When the (101) surface of CuHg2GaTe4 [I-4] is calculated with r²SCAN+rVV10, the E_surf is 0.46 J/m^2.
We ran r²SCAN on the (10-11) facet of CrSi2-type Ge2Ta and found that its E_surf is 1.44 J/m^2.
We ran r²SCAN+rVV10 on the (010) facet of ordered MgZnNI0.5Br0.5 [#61] and found that its E_surf is 0.73 J/m^2.
We ran r²SCAN on the (001) surface of Na2IrTaO6 [P21/c] and found that its E_surf is 1.20 J/m^2.
When the (110) facet of CdAs2 (cadmium arsenide) [#33] is calculated with r²SCAN, the E_surf is 0.45 J/m^2.
When the (40-3) facet of Al7Ga4MgNb3O24 [#8] is calculated with r²SCAN (remark: may be polar), the E_surf is 1.25 J/m^2.
We ran PBEsol on the (001) surface of Sc4SbI5 [C2/m] and found that its E_surf is 0.16 J/m^2.
When the (12-32) facet of ordered IrSb2.25As0.75 [#146] is calculated with r²SCAN (remark: may be polar), the E_surf is 1.15 J/m^2.
When the (101) surface of K2InGaSn4 [P212121] is calculated with r²SCAN+rVV10, the E_surf is 0.63 J/m^2.
We ran r²SCAN on the (116) facet of Be2NiO3 (beryllium nickel oxide) [#131] (no spin) and found that its E_surf is 1.70 J/m^2.
We ran r²SCAN on the (10-11) facet of Li2PtSi3 (lithium platinum silicide) [#194] and found that its E_surf is 1.15 J/m^2.
We ran r²SCAN on the (100) surface of AlRe3O12 [Ia-3] and found that its E_surf is 1.19 J/m^2.
When the (10-10) facet of intermetallic UNi3 [#194] is calculated with r²SCAN, the E_surf is 1.84 J/m^2.
We ran r²SCAN+rVV10 on the (0001) facet of Na2O3S [#147] and found that its E_surf is 0.46 J/m^2.
When the (203) facet of BiGeTe3 [#36] is calculated with r²SCAN+rVV10, the E_surf is 0.36 J/m^2.
When the (011) facet of intermetallic Sr2MgBi2 [#36] is calculated with r²SCAN+rVV10, the E_surf is 0.68 J/m^2.
When the (110) facet of Ca2ScTaO6 (calcium scandium tantalum oxide) [#2] is calculated with r²SCAN, the E_surf is 1.37 J/m^2.
We ran r²SCAN on the (010) facet of orthorhombic Gd2O5Ti and found that its E_surf is 1.09 J/m^2.
We ran r²SCAN on the (001) facet of O5SiV2 [#2] and found that its E_surf is 1.12 J/m^2.
When the (201) facet of intermetallic Li3Mn3Sn2 [#65] is calculated with r²SCAN, the E_surf is 0.84 J/m^2.
When the (111) facet of intermetallic HfTa8MoGa2 [#66] is calculated with r²SCAN, the E_surf is 2.47 J/m^2.
When the (10-10) facet of AlCNSi [#156] is calculated with r²SCAN (remark: may be polar), the E_surf is 2.79 J/m^2.
We ran r²SCAN on the (100) facet of AsGe [#55] and found that its E_surf is 0.52 J/m^2.
When the (0001) facet of Mg10N (magnesium nitride) [#164] is calculated with r²SCAN, the E_surf is 0.62 J/m^2.
We ran r²SCAN+rVV10 on the (210) facet of TlTe (thallium telluride) [#225] and found that its E_surf is 0.39 J/m^2.
We ran r²SCAN on the (11-1) facet of Ca2MoRe2O12 (calcium molybdenum rhenium oxide) [#15] and found that its E_surf is 0.30 J/m^2.
When the (11-22) facet of C4Si3Ti [#156] is calculated with r²SCAN (remark: may be polar), the E_surf is 2.66 J/m^2.
When the (110) facet of Mg2AlTaN4 (magnesium aluminum tantalum nitride) [#31] is calculated with r²SCAN, the E_surf is 1.55 J/m^2.
When the (110) facet of Ti3Ge (titanium germanide) [#63] is calculated with r²SCAN, the E_surf is 1.68 J/m^2.
When the (011) surface of YTiTaO6 [P21/c] is calculated with r²SCAN, the E_surf is 1.24 J/m^2.
When the (111) facet of orthorhombic PtSi [#62] is calculated with r²SCAN, the E_surf is 1.36 J/m^2.
We ran r²SCAN on the (111) facet of Al2C5Li2N10Zn [#21] (remark: may be polar) and found that its E_surf is 0.74 J/m^2.